## BaAl5 [P6/mmm]
DFT-PBEsol results
density of states within about 0.2 eV of the Fermi energy: 0.447 states/eV per atom
ħω_p (directional average): 5.862 eV
intraband plasma frequency ω_p (E ∥ ab): 6.780 eV
Drude plasma frequency for light polarized along c: 3.337 eV
bulk resistivity × MFP, directional mean: 12.62 10⁻¹⁶ Ω m²
bulk resistivity × MFP, basal plane: 9.896 10⁻¹⁶ Ω m²

## Ag5Al [P4/mmm]
DFT-r2SCAN results
density of states within about 0.2 eV of the Fermi energy: 0.272 states/eV per atom

## CaHfPt2 [P4/mmm]
r2SCAN+rVV10 results
density of states within about 0.2 eV of the Fermi energy: 0.501 states/eV per atom
average v_F: 6.105 10⁵ m/s

## PtMn3B2 [Fmm2]
r2SCAN-L results
density of states within about 0.2 eV of the Fermi energy: 0.805 states/eV per atom
spin polarization near E_F: -15.42 %
maximum local spin moment: 2.939 Bohr magnetons

## YAu2 [I4/mmm], on the lattice of HfAu2
rev-vdW-DF2 results
density of states within about 0.2 eV of the Fermi energy: 0.327 states/eV per atom
average v_F: 6.970 10⁵ m/s

## IrNiCuAl3 [P4mm]
r2SCAN+rVV10 results
density of states within about 0.2 eV of the Fermi energy: 0.207 states/eV per atom

## ScTiCu [P4/nmm]
PBEsol+SOC results
density of states within about 0.2 eV of the Fermi energy: 1.350 states/eV per atom

## In4N2PAs [P3m1]
DFT-PBEsol results
density of states within about 0.2 eV of the Fermi energy: 0.115 states/eV per atom

## VNiSb [F-43m], at 2.5 GPa
DFT-HSE06 results
density of states within about 0.2 eV of the Fermi energy: 0.329 states/eV per atom
spin polarization near E_F: 76.69 %
maximum local spin moment: 2.274 Bohr magnetons

## NiAs-type palladium monotelluride, -0.5% biaxial strain in the (0001) plane
N12 results
density of states within about 0.2 eV of the Fermi energy: 0.506 states/eV per atom
average v_F: 5.893 10⁵ m/s
elastic strain energy: 0.657 meV per atom
mean in-plane normal stress in the tension-positive convention: -0.869 GPa

## Y4AgIn [P4/mmm]
HSE12s+SOC results
density of states within about 0.2 eV of the Fermi energy: 1.145 states/eV per atom

## LuPd2Ge2 [I4/mmm]
OFR2 results
density of states within about 0.2 eV of the Fermi energy: 0.505 states/eV per atom

## GaBiS2 [P2/c]
DFT-PBEsol results
density of states within about 0.2 eV of the Fermi energy: 0.123 states/eV per atom

## Sc5Ir [C2/m]
DFT-r2SCAN results
density of states within about 0.2 eV of the Fermi energy: 1.147 states/eV per atom

## InB3N3As [P3m1]
WC results
density of states within about 0.2 eV of the Fermi energy: 0.162 states/eV per atom

## Zn2Pt5Cu [I4/mmm]
DFT-PBEsol results
remark: doubtful
density of states within about 0.2 eV of the Fermi energy: 0.574 states/eV per atom

## CoPdAgIn [Pmmm]
vdW-DF-C09 results
remark: doubtful: it relaxed to a cell whose proportions differ from the given one's by over 8%
density of states within about 0.2 eV of the Fermi energy: 0.933 states/eV per atom
average v_F: 2.009 10⁵ m/s
spin polarization near E_F: -72.93 %
maximum local spin moment: 1.131 Bohr magnetons

## RuCuAl2 [R3m], on the lattice of AgCuAl2
DFT-PBEsol results
density of states within about 0.2 eV of the Fermi energy: 0.546 states/eV per atom
ħω_p (directional average): 5.104 eV
intraband plasma frequency ω_p (E ∥ ab): 4.264 eV
Drude plasma frequency for light polarized along c: 6.463 eV
bulk resistivity × MFP, directional mean: 11.71 10⁻¹⁶ Ω m²
bulk resistivity × MFP, basal plane: 14.49 10⁻¹⁶ Ω m²

## C15 TiCo2 [Fd-3m], +3% biaxial strain in the (110) plane
DFT-r2SCAN results
density of states within about 0.2 eV of the Fermi energy: 1.423 states/eV per atom
elastic strain energy: 26.59 meV per atom
mean in-plane normal stress in the tension-positive convention: 11.19 GPa

## Mg3Y3ZnSi2 [P-62m]
DFT-r2SCAN results
density of states within about 0.2 eV of the Fermi energy: 0.476 states/eV per atom

## NbWPt2 [Pmmm]
DFT-PBEsol results
density of states within about 0.2 eV of the Fermi energy: 0.757 states/eV per atom
average v_F: 4.050 10⁵ m/s
Hill-averaged shear modulus G_H: 144.7 GPa
aggregate Young's modulus Y (VRH): 372.1 GPa
ħω_p (directional average): 6.111 eV
bulk resistivity × MFP, directional mean: 7.841 10⁻¹⁶ Ω m²

## CaPdGa6 [P4/mmm]
DFT-r2SCAN results
density of states within about 0.2 eV of the Fermi energy: 0.242 states/eV per atom

## SrAg5 [F-43m], at 2 GPa
OFR2 results
remark: doubtful
density of states within about 0.2 eV of the Fermi energy: 0.503 states/eV per atom

## CaLi2As2 [P-3m1]
AM05 results
density of states within about 0.2 eV of the Fermi energy: 0.602 states/eV per atom

## LuZr3 [P4/mmm]
WC results
density of states within about 0.2 eV of the Fermi energy: 1.512 states/eV per atom
average v_F: 2.516 10⁵ m/s

## PtGe2 [Pnnm]
DFT-r2SCAN results
density of states within about 0.2 eV of the Fermi energy: 0.352 states/eV per atom
ħω_p (directional average): 4.423 eV
bulk resistivity × MFP, directional mean: 16.26 10⁻¹⁶ Ω m²

## Mg2ScSn [P4/mmm], +1.2% biaxial strain in the (001) plane
r2SCAN+SOC results
density of states within about 0.2 eV of the Fermi energy: 0.357 states/eV per atom
average v_F: 6.641 10⁵ m/s
elastic strain energy: 2.771 meV per atom
mean in-plane normal stress in the tension-positive convention: 1.678 GPa

## SnTe3 [P4/mmm]
DFT (LDA) results
remark: doubtful
density of states within about 0.2 eV of the Fermi energy: 0.503 states/eV per atom
average v_F: 9.528 10⁵ m/s

## PtAg3 [Pm-3m], +1% uniaxial strain along [001]
DFT-PBEsol results
density of states within about 0.2 eV of the Fermi energy: 0.343 states/eV per atom
average v_F: 8.389 10⁵ m/s
elastic strain energy: 0.369 meV per atom
uniaxial tensile stress (negative in compression): 0.753 GPa

## In3B2As4Sb [R3m], on the lattice of Ga3B2As4Sb
PBEsol+D3(BJ)-ATM results
density of states within about 0.2 eV of the Fermi energy: 0.188 states/eV per atom

## AgIn2BiS2 [I-4m2]
PBEsol+D3(BJ) results
density of states within about 0.2 eV of the Fermi energy: 0.144 states/eV per atom

## W2Pt [I4/mcm], on the lattice of W2Co
DFT-HSE06 results
density of states within about 0.2 eV of the Fermi energy: 0.435 states/eV per atom